Computed values

Task: estimate the PBEsol on HSE06 geometries result for Ga replacing In paired with N replacing O in bixbyite In2O3 in Ia-3, cubic (charge 0, spin 1/2, on the In site with 6 O at a mean 2.19 Å, about C1 symmetry, nucleus: In with 6 O at 2.13 to 2.23 Å, 4.19 Å from the atom with the most spin) (remark: the isotropic part lacks core polarization).
Answer: isotropic ¹¹⁵In hyperfine coupling a -14.5 MHz and axial ¹¹⁵In hyperfine coupling b (A∥ = a + 2b) 1.02 MHz

Task: estimate the hybrid DFT (HSE06) result for S replacing P paired with an In vacancy in zinc-blende InP (charge 0, spin 1, about Cs symmetry, nucleus: In with 4 P at 2.54 to 2.57 Å, 2.56 Å from the atom with the most spin, mean of 2 alike) (remark: the ground state is unsure; the isotropic part lacks core polarization).
Answer: isotropic ¹¹⁵In hyperfine coupling a -53.4 MHz and axial ¹¹⁵In hyperfine coupling b (A∥ = a + 2b) -1.05 MHz